Computed values

Ge at the Σ9 symmetric tilt boundary with GB plane (221) and tilt axis [1-10] in bcc Mo, most stable site, one solute atom per 0.89 nm²; DFT-r2SCAN; shortest Ge-Mo distance from the solute: 2.44 Å; Bader charge of solute Ge: -0.72 e; Voronoi polyhedral volume of the Ge solute atom: 14.7 Å^3